According to PET-OMAD-S (machine-learned potential), SrScP [P4/nmm, #129] (remark: without LO-TO splitting) has a maximum zone-center phonon frequency (no LO-TO splitting) of 327 1/cm. According to PET-MAD-S 1.6 (machine-learned potential), Au4Ag3In2 [C2/m] (remark: without LO-TO splitting) has a maximum zone-center phonon frequency (no LO-TO splitting) of 136 1/cm. At the GGA-PBEsol level, Ru3Co3Ni2Al4 [P2/m] (remark: without LO-TO splitting) shows a maximum zone-center phonon frequency (no LO-TO splitting) of 378 1/cm. According to PET-OMat-S+D3(BJ) (machine-learned potential), InGa2Te3 [Cm, #8] (remark: without LO-TO splitting) has a maximum zone-center phonon frequency (no LO-TO splitting) of 264 1/cm. At the GGA-PBEsol level, Hf2Mo3Si4 [P21/c, #14] (remark: without LO-TO splitting) shows a maximum zone-center phonon frequency (no LO-TO splitting) of 451 1/cm. According to EAM (force field), Ta5Mo [P-3m1, #164] (remark: without LO-TO splitting) has a maximum zone-center phonon frequency (no LO-TO splitting) of 190 1/cm. According to GGA-PBEsol, Ag2CdGeSe2Te2 [Fmm2, #42] (remark: without LO-TO splitting) has a maximum zone-center phonon frequency (no LO-TO splitting) of 238 1/cm. According to GGA-PBEsol, RuCo2Al [Fm-3m, #225] (remark: without LO-TO splitting) has a maximum zone-center phonon frequency (no LO-TO splitting) of 323 1/cm.